a-SiO2 with a surface OH coverage of 4.1 per nm², reaction tBuCOOH → O2CtBu* + H* (by O-H scission, opening one of the surface's Si-O bonds; tBuCOOH = pivalic acid), supercell area 1.45 nm², p_gas = 10 Pa
functional: transition-state theory on HSE06-D3(BJ)//r²SCAN+rVV10
remark: r2SCAN+rVV10 missed its lab check on sticking probabilities; one patch of a glass that a learned potential made; the product can fall back, so it assumes a further step that takes 1 s; the slab has a lower form; with estimated vibrations
log10 of the site-normalised net rate (s⁻¹) at 150 °C, parallel reactions not considered: -7.4
log10 of the site-normalised net rate (s⁻¹) at 250 °C, parallel reactions not considered: -8.2
log10 of the site-normalised net rate (s⁻¹) at 350 °C, parallel reactions not considered: -9.3
log10 of the site-normalised net rate (s⁻¹) at 450 °C, parallel reactions not considered: -10.1